Task: estimate the r²SCAN molecular dynamics result for the recoil ejection of Al from the surface of clean Al(100) (kick along the outward normal to the Al atom, which has 8 Al-Al bonds to the surface and is outermost, 1.27 nm² cell at 0 K, one trajectory after a recoil of 4.473 eV).
Answer: peak restoring force on Al 1.15 eV/Å, upward displacement of the Al atom at maximum force 2.13 Å, exit angle relative to the surface normal as the aluminum breaks free 0 deg, surface-parallel component of the Al kinetic energy at escape 0.00 eV, slab kinetic energy as the Al atom clears the surface 0.05 eV and Δr_max of the slab atoms as the ejected Al comes clear 0.09 Å